First-principles data

* K3Pt3Sb2 [R-3m, rhombohedral]: r2SCAN+rVV10 D_calc 7.64 g cm⁻³, ΔE vs. competing phases 57 meV atom⁻¹, atomisation energy per atom 3.78 eV/atom, electronic density of states at the Fermi level N(EF) 0.40 per eV per atom
* Ni7Be3Zn2 [P4/mmm, tetragonal]: DFT-r2SCAN D_calc 7.94 g cm⁻³, ΔE vs. competing phases 26 meV atom⁻¹, atomisation energy per atom 4.20 eV/atom, electronic density of states at the Fermi level N(EF) 0.45 per eV per atom
* Ni2Be12C3 [I4/mmm, tetragonal], non-spin-polarized: DFT-r2SCAN D_calc 3.42 g cm⁻³, atomisation energy per atom 4.83 eV/atom, electronic density of states at the Fermi level N(EF) 0.08 per eV per atom
* TiNb4 [I4/m, tetragonal]: DFT-r2SCAN D_calc 7.80 g cm⁻³, ΔE vs. competing phases 32 meV atom⁻¹, atomisation energy per atom 6.05 eV/atom, electronic density of states at the Fermi level N(EF) 1.49 per eV per atom
* NbMoF6 [P4/mmm, tetragonal]: r2SCAN+U D_calc 3.58 g cm⁻³, electronic density of states at the Fermi level N(EF) 0.162 per eV per atom
* Zn2ScF7 [I4/mmm, tetragonal]: DFT-r2SCAN D_calc 2.04 g cm⁻³, ΔE vs. competing phases 145 meV atom⁻¹, atomisation energy per atom 4.42 eV/atom
* wolframite-type MnReO4 [P2/c]: DFT-r2SCAN D_calc 7.57 g cm⁻³, ΔE vs. competing phases 42 meV atom⁻¹, atomisation energy per atom 5.52 eV/atom, electronic density of states at the Fermi level N(EF) 0.32 per eV per atom
* CuVO3 [Cmcm]: DFT-r2SCAN D_calc 3.90 g cm⁻³, ΔE vs. competing phases 71 meV atom⁻¹, atomisation energy per atom 5.26 eV/atom